an As dangling bond (backed by one As, one Ga and one In) with added SH near the interface of Al2O3 on As-terminated In0.5Ga0.5As(001), 0.9 Å into the In0.5Ga0.5As from interface 1, the upper As-terminated (001) face of In0.5Ga0.5As against Al2O3 by HISS (remark: one site in one model; the carrier is trapped on other atoms nearby; the site was built around H, so may be tight; a lower structure may be missing; the passivant also bonds to other atoms; not checked against measurements) => binding energy with respect to a gas-phase SH radical, positive when bound, with charge q = 0 before and after 2.24 eV, binding energy (bound if positive) w.r.t. the free SH radical, p-type limit with EF at the VBM of In0.5Ga0.5As 2.24 eV
AlN, Zn dopant on an Al site paired with a Hf dopant on an Al site, charge -1, spin 1/2, about Cs symmetry, nucleus: N with 4 Al at 1.87 to 1.90 Å, 3.55 Å from the atom with the most spin by DFT-HSE06 => net p-electron spin within the atom's projector augmented-wave sphere 0.018 electrons
Al(CH3)2I adsorbed on the ZrAl3(110) surface, D0₂₃ structure, Al-terminated by rev-vdW-DF2 (remark: this method missed its lab check on binding energies; some starts fell apart, so it may be short-lived) => Gibbs adsorption energy within the harmonic approximation at 200 °C and 10 Pa -0.07 eV, Gibbs adsorption energy within the harmonic approximation at 300 °C and 10 Pa 0.22 eV, Gibbs adsorption energy within the harmonic approximation at 400 °C and 10 Pa 0.50 eV
adsorbed AlCl3I → adsorbed AlCl2I + adsorbed Cl on η2-CuAl(001) with Al/Cu termination, lattice axes labelled so that b < c < a by rev-vdW-DF2 => Al-Cl bond length in the transition state (breaking bond) 2.88 Å, abs(ν_imag) at the TS, rigid slab 35 1/cm, total net Bader charge of the adsorbed species in the TS geometry -1.25 e, ZPE correction to Ea,fwd 0.00 eV